Simulation summary

crystal  symmetry  method  remark  electron effective mass m* [m_e]
HfTiN2S  I4mm  AM05  doubtful  0.24